[SevenNet-0 (machine-learned potential)] Bi2SeO6 (No. 68): modulus of rigidity (Hill average) = 28.96 GPa, E_VRH = 79.25 GPa, Poisson's ratio νH in the Hill approximation = 0.368, aggregate compressional wave velocity VP = 4.275 km s⁻¹, shear sound speed (polycrystalline) = 1.953 km s⁻¹, elastic-constant Debye temperature TD = 269.3 K